DFT results

Crystal; Space group; System; Theory; Hole eff. mass (directional harmonic avg.) [m_0]
magnesium cadmium zinc oxide (MgCd2ZnO4); R3m; -; DFT-r2SCAN; 0.497
C2NbSb; -; nanosheet, +2.4% uniaxial strain in its plane, at right angles to a shortest lattice vector, other dimensions held; GLLB-SC; 0.785